Simulation summary

NaOsO$_{3}$ [R$\bar{3}$, no. 148], spin-restricted | DFT (r2SCAN) | formation energy: -1.3 eV per atom
HfCo$_{2}$Zn [Fm$\bar{3}$m, no. 225] | DFT (r2SCAN) | volume: 14 Å³ per atom